[SCAN] tetragonal AlHf2NbO8 [I-4m2, no. 119]: me* = 1.18 m0
[r2SCAN meta-GGA] NbPt8 [I4/mmm]: cell volume per atom = 15.5 Å³ per atom
[GGA-PBEsol] orthorhombic Pd7LiCu4 [Pmm2, no. 25]: enthalpy of formation = -0.12 eV/atom
[GGA-PBEsol] orthorhombic MgZn5SiO8 [Immm, no. 71], on the lattice of Zn5CdSiO8: strong-absorption onset (α = 10 μm⁻¹) = 3.400 eV, reflectance R at λ = 589 nm = 14.48 %, real part of the complex refractive index at 589 nm = 2.228, absorption index k at 589 nm = 0.014, real part of the complex refractive index at 193 nm = 2.088, absorption index k at 193 nm = 0.699
[r2SCAN meta-GGA] Ta5Mn2 [C2/m]: density = 15.16 g cm⁻³, average nearest-neighbor distance ⟨dNN⟩ = 2.663 Å, lattice parameter along the a axis = 10.20 Å, b = 3.111 Å, unit-cell edge length c = 7.090 Å, β (conventional cell) = 98.88 °
[r2SCAN+rVV10] beta-Si3N4, -1.6% uniaxial strain along [0001]: me* = 0.68 m0; vs measured: Si3N4 (amorphous): electron mass = 0.5 m_e (film, approximate value)
[GGA-PBEsol] orthorhombic Al5GaP5As [Pmm2, no. 25]: me* = 0.32 m0
[QSGW] cubic KBaP [F-43m, no. 216]: theoretical smallest direct gap = 2.566 eV
[LAK] Pb5GeO8 [P-1]: median of the optical transition energies = 5.609 eV
[r2SCAN+rVV10] hexagonal FeN3O3Br [P63mc, no. 186], at 2 GPa: cell volume per atom = 15.3 Å³ per atom
[r2SCAN+rVV10] monoclinic Si2H7NS [Cc, no. 9], -0.75% biaxial strain in the (001) plane (remark: doubtful: the cells may differ in a second way, such as a distortion that only some of them made, so their differences needn't come from the stated change): me* = 0.82 m0
[GGA-PBEsol] rhombohedral Pb2CdSnS4 [R3m, no. 160], on the lattice of Pb2CdSnSe4 (remark: doubtful): me* = 0.33 m0